When B4CO4 (I-4, #82) is calculated with PBEsol, the bulk modulus K is 258 GPa.
We ran RPA@r²SCAN on ordered Sr0.5Ca0.5O (P-4m2, #115) and found that its energy of mixing ΔE_mix (reference states: CaO and SrO, both in space group F-43m) is 11.74 meV/atom.
When MgAu2GeO4 (I-4, #82) (lattice parameters set to MgAg2GeO4 values) is calculated with HISS (remark: doubtful), the calculated lowest direct bandgap is 1.284 eV.
When La2CN2O2 (P-3m1, #164) is calculated with r2SCAN (remark: doubtful), the lattice thermal conductivity parallel to c (300 K) is 4.746 W/mK.